{"formula": "monoclinic ZrO2", "sg": "P21/c", "case": "Cl on O's site next to Ge on Zr's site, charge 0, spin 1/2, on the O site with 3 Zr at a mean 2.09 Å, about C1 symmetry, nucleus: Zr with 6 O at 2.05 to 2.24 Å and 1 Cl at 2.44 Å, 4.57 Å from the atom with the most spin", "xc": "HSE06", "remark": "this charge is never the stable one", "quadrupolar coupling constant of ⁹¹Zr [MHz]": -14.8, "η_EFG": 0.88, "integrated spin magnetization in the atom's Voronoi volume [electrons]": 0.023, "net s-electron spin within the atom's projector augmented-wave sphere [electrons]": 0.003, "integrated p spin density inside the atomic PAW sphere [electrons]": 0.001, "integrated d spin density inside the atomic PAW sphere [electrons]": 0.015}
{"formula": "ordered Hf0.5Zr0.5O2", "sg": "Pc", "case": "substitutional Y impurity at the Zr site complexed with a substitutional C impurity at the O site, polar orthorhombic phase, Hf and Zr in alternate (001) planes, charge 0, spin 1/2, on the O site with 2 Hf and 1 Zr at a mean 2.11 Å, about C1 symmetry, nucleus: Zr with 7 O at 2.00 to 2.27 Å and 1 C at 2.73 Å, 2.73 Å from the atom with the most spin", "xc": "r2SCAN on HSE06 geometries", "remark": "this charge is never the stable one", "quadrupolar coupling constant of ⁹¹Zr [MHz]": 28.2, "integrated spin magnetization in the atom's Voronoi volume [electrons]": 0.013}
{"formula": "ferroelectric orthorhombic HfO2", "case": "substitutional Zr impurity at the Hf site complexed with a substitutional C impurity at the O site, charge -1, spin 1/2, on the O site with 4 Hf at a mean 2.18 Å, about C1 symmetry, nucleus: Zr with 6 O at 2.05 to 2.29 Å and 1 C at 2.19 Å, part of the defect, 2.19 Å from the atom with the most spin", "xc": "HSE06", "remark": "this charge is never the stable one; the electron may be partly the host's own", "quadrupolar coupling constant of ⁹¹Zr [MHz]": -19.5, "η_EFG": 0.59, "integrated spin magnetization in the atom's Voronoi volume [electrons]": 0.069, "net s-electron spin within the atom's projector augmented-wave sphere [electrons]": 0.010, "integrated p spin density inside the atomic PAW sphere [electrons]": 0.004, "integrated d spin density inside the atomic PAW sphere [electrons]": 0.048}